Within DFT (r2SCAN), a regular Si-Si bond with added O near the SiO$_2$/Si(001) interface (model 2) (d$_{int}$ = 1.9 Å (in Si, from interface #1)) (remark: one site in one model; not checked against measurements) is found to have a binding energy with respect to atomic O (positive = exothermic binding), q = 0 → 0 of 7.54 eV, a dissociation energy to release a free O atom with the Fermi level at the VBM of Si (positive if bound) of 7.54 eV, a binding energy relative to an isolated O atom with the Fermi level at Si midgap (positive = bound) of 7.54 eV and a binding energy relative to an isolated O atom with the Fermi level at the Si conduction band minimum (positive = bound) of 7.54 eV.